DFT results

Task: estimate the PBEsol result for Y₄Se₃STe₂ (C2, monoclinic).
Answer: atomic volume 30 Å³ per atom